La4Pt3Si (space group Pmm2) was studied in r²SCAN, where its number of 3p electrons per silicon atom in filled states equals 2.9 and its mean energy of the filled silicon 3p states measured from the Fermi level equals -2.00 eV. MnPd₂Cu₂Au (space group Pmc2₁) was studied in r²SCAN, where its average Bader charge of Mn equals 0.91 e, its average Bader charge of Pd equals -0.35 e, its average Bader charge of Cu equals 0.21 e and its average Bader charge of Au equals -0.62 e. CeNi₉In₂ (space group P4/mbm) was studied in r²SCAN, where its second-order elastic constant C11 equals 272 GPa, its second-order elastic constant C12 equals 108 GPa, its second-order elastic constant C13 equals 104 GPa, its second-order elastic constant C33 equals 241 GPa, its second-order elastic constant C44 equals 55.7 GPa and its second-order elastic constant C66 equals 85.9 GPa. Within r2SCAN+rVV10 shifted to the HSE06 gap, RbPdPSe₄ (space group I4/mcm) is found to have a computed absorption threshold measured from the band-gap energy of 0.69 eV, a direct optical absorption onset E_onset at 10 μm⁻¹ of 3.05 eV, a linear absorption coefficient (direct transitions, 589 nm) of 0.00 per μm and an ideal solar conversion efficiency of a 0.5 micron thick PV cell without phonon-assisted absorption of 6.0 %. rhabdophane-type lanthanum phosphate was studied in r²SCAN, where its shortest P–O distance equals 1.54 Å and its shortest La–O distance equals 2.47 Å. ordered CaTa₀.₅Nb₀.₅N₂ (space group P2/m) was studied in r²SCAN, where its wavelength of the dip in reflectivity equals 630 nm and its dip reflectivity R_dip equals 17 %. Within r²SCAN, Zr₂Be₂Zn (space group Cmmm) is found to have a mean atomic volume of 15.5 Å3/atom. CuSbSe₃ (space group Cmc2₁) was studied in r2SCAN+rVV10 (remark: elastically unstable), where its second-order elastic constant C11 equals 56.5 GPa, its second-order elastic constant C12 equals 30.6 GPa, its second-order elastic constant C13 equals 46.5 GPa, its second-order elastic constant C22 equals 49.7 GPa, its second-order elastic constant C23 equals 14.9 GPa and its second-order elastic constant C33 equals 87.5 GPa. Within r²SCAN, Nb₂WRh (space group P4/mmm) is found to have an EFG tensor eigenvalue Vzz for Nb of 1.13 ×10²¹ V/m², a (Vxx − Vyy)/Vzz at the Nb site of 0.00, a Nb quadrupolar coupling constant CQ (absolute value) of 8.74 MHz, a frequency of the uppermost Nb NQR line of 1.46 MHz, an EFG tensor eigenvalue Vzz for W of 11.8 ×10²¹ V/m² and a (Vxx − Vyy)/Vzz at the W site of 0.00. Within r2SCAN+U+rVV10, FeH10C8O12 (space group P-1) is found to have an average Bader volume per Fe atom of 9.5 Å^3, an average Bader volume per H atom of 1.5 Å^3, an average Bader volume per C atom of 7.3 Å^3 and an average Bader volume per O atom of 16.2 Å^3. nickel cobalt cyclotetraphosphate (NiCoP₄O₁₂) (space group C2/c) was studied in r2SCAN+U, where its heat of formation equals -2.22 eV/atom. TlEuI₃ (space group Cmcm) was studied in r2SCAN+rVV10, where its shortest Eu–I distance equals 3.19 Å and its shortest Tl–I distance equals 3.44 Å. RbCaPuBr6 (space group P-31c) was studied in r2SCAN+rVV10, where its formation energy relative to the convex hull equals 35 meV per atom, its E_coh per atom equals 3.80 eV/atom, its theoretical density equals 4.11 g/cc and its formation energy per atom including spin-orbit coupling equals -2.048 eV/atom. K₂Tl₃AgBr₆ (space group C2/m) was studied in r2SCAN+rVV10, where its me* equals 0.38 m_e. La₆CS₅ (space group C2/m) was studied in r²SCAN, where its average interband ε₂ between 800 and 2500 nm equals 6.3. La₂In₃Sn₃ (space group Pmmm) was studied in r²SCAN, where its second-order elastic constant C11 equals 86.1 GPa, its second-order elastic constant C12 equals 44.5 GPa, its second-order elastic constant C13 equals 42.9 GPa, its second-order elastic constant C22 equals 83.4 GPa, its second-order elastic constant C23 equals 42.4 GPa and its second-order elastic constant C33 equals 86.8 GPa.